Simulation summary

formula & space group & functional & result \\
\hline
monoclinic sodium lead mercury chloride Na$_{2}$PbHg$_{3}$Cl$_{12}$ & C2/m & HSE06+D3 & static permittivity 6.6 \\
AlN: AlN with 1 C, 1 Sc and 3 H added, and 1 Al removed, structure 201cbb & - & PBEsol & energy from the start -0.69 eV \\